| Crystal | Symmetry | Case | Method | Remark | Electron band mass [m_e] | experimental value |
|---|---|---|---|---|---|---|
| BGaP$_{2}$ | P3m1, trigonal | - | vdW-DF-C09 | - | 0.31 | - |
| Al$_{2}$CaO$_{6}$Ti | P4/mmm, tetragonal | - | SCAN | - | 0.95 | - |
| BiGaO$_{3}$ | R-3, rhombohedral | - | revPBE | doubtful: it relaxed to a cell whose proportions differ from the given one's by over 8% | 0.75 | - |
| Al$_{5}$In$_{2}$P$_{7}$ | R3m, rhombohedral | in the unit cell of In$_{2}$Ga$_{5}$P$_{7}$ | PBEsol | - | 0.35 | - |
| CdO$_{6}$Sr$_{2}$W | Imm2, orthorhombic | - | PBEsol | doubtful | 2.17 | - |
| O$_{5}$TaV | P2/m, monoclinic | - | r2SCAN+rVV10 | doubtful | 1.09 | - |
| LiLaTi2O6 | I-42m | - | mBJ | - | 0.96 | - |
| NbO$_{10}$TaV$_{2}$ | Pm, monoclinic | under uniaxial strain of -1% in the [010] direction | revPBE | - | 2.07 | - |
| TiSiC2 | R3m | +2% biaxial strain in the (0001) plane | r2SCAN | - | 0.71 | - |
| BGaN$_{2}$ | R3m, rhombohedral | at p = 20 GPa | r2SCAN | - | 0.43 | - |
| CaBi2SnO6 | R-3 | +1.5% biaxial strain in the (0001) plane, other dimensions held | AM05 | doubtful | 0.60 | - |
| HgI$_{4}$Na$_{2}$ | I-4, tetragonal | - | PBE | - | 0.53 | - |
| ScInSi2O7 | C2/m | - | PBEsol | - | 0.49 | - |
| MoSeS | P-3m1 | -1.6% biaxial strain in the (0001) plane | r2SCAN+D3(BJ) | doubtful | 0.64 | - |
| AlN$_{2}$Y | Pm, monoclinic | in the unit cell of ScAlN$_{2}$ | PBE | doubtful: the gap is so narrow that the bands may be inverted | 0.24 | - |
| BaHf$_{2}$O$_{6}$Sr | P4/mmm, tetragonal | (110)-plane biaxial strain: +3%, cell clamped out of plane | PBEsol | - | 0.47 | - |
| silica | P6$_{2}$22, hexagonal | - | TPSS | - | 0.54 | SiO2 (amorphous): electron mass = 0.5 m_e (film, tunnelling effective mass, thermally grown thin oxide, Fowler-Nordheim tunnelling) |
| O$_{5}$TiW | Pm, monoclinic | (001) plane strained biaxially by +2% | optB88-vdW | doubtful | 0.76 | - |
| Pb2NiWO6 | Fm-3m | +2% uniaxial strain along [001], other dimensions held | PBEsol | doubtful | 0.72 | - |
| OSb$_{2}$Te$_{2}$ | - | two-dimensional structure, under an in-plane biaxial strain of +1.5% | PBE | - | 0.85 | - |
| K2TaNbO6 | P4mm | +2% biaxial strain in the (001) plane | vdW-DF-C09 | doubtful | 0.40 | - |
| AlB$_{2}$GaN$_{4}$ | Cm, monoclinic | (100) plane strained biaxially by -3% | PBEsol | - | 0.63 | - |
| Au$_{2}$ClI$_{5}$Rb$_{2}$ | Cm, monoclinic | - | PBEsol | - | 0.14 | - |
| AlGa$_{3}$P$_{4}$ | P-43m, cubic | (001) plane strained biaxially by -2.4% | PBEsol | - | 0.31 | - |
| O$_{5}$WZr | Pmm2, orthorhombic | at p = 5 GPa | PBE | - | 0.65 | - |
| PbZnSSe | P3m1 | at 2 GPa | WC | - | 0.67 | - |
| O$_{6}$PbSnSrTi | I-4, tetragonal | (100) plane strained biaxially by +1.5% | LDA | doubtful | 0.60 | - |
| CaLa2TiO6 | P21/c | +1.5% uniaxial strain along [010] | r2SCAN | doubtful: the differences between the cells may be largely numerical noise or rounding | 1.88 | - |
| HfO$_{6}$Pb$_{2}$Ti | P4mm, tetragonal | (001) plane strained biaxially by +1% | PBE | doubtful | 1.06 | - |
| As$_{2}$Ga$_{3}$P | P3m1, trigonal | - | PBEsol | - | 0.06 | - |
| Mo$_{2}$S$_{3}$Se | - | two-dimensional structure, +0.8% uniaxial strain along the shortest lattice vector | PBE | - | 0.49 | - |
| Al$_{3}$GaO$_{6}$ | Cm, monoclinic | under uniaxial strain of +1% in the [100] direction | PBE | - | 0.35 | - |